SCAN+rVV10 run on GaBN2 (P-4m2) finished: theoretical band gap = 3.57 eV
hybrid DFT (HSE06) run on Nb4V2Mo3 (P-3m1, no. 164) finished: theoretical band gap = 0.00 eV
B3PW91 run on Sr2HgSn (Fm-3m, no. 225) finished: theoretical band gap = 0.99 eV
evGW@r2SCAN run on Y3AlTe6 (R-3, no. 148), external pressure of 4 GPa finished: theoretical band gap = 0.91 eV
DFT (r2SCAN) run on Ti6C3S2 (C2/m) finished: theoretical band gap = 0.00 eV
evGW0@PBEsol run on orthorhombic-I ZrO2 (Pbca), -0.8% biaxial strain in the (001) plane finished: theoretical band gap = 5.61 eV; vs lab value: unstrained ZrO2 (phase not stated): band gap = 5.8 eV (indirect)
hybrid DFT (HSE06) run on InSc7N8 (R-3m) finished: theoretical band gap = 1.20 eV
DFT (LDA) run on YScGa6 (P4/mmm, no. 123) finished: theoretical band gap = 0.00 eV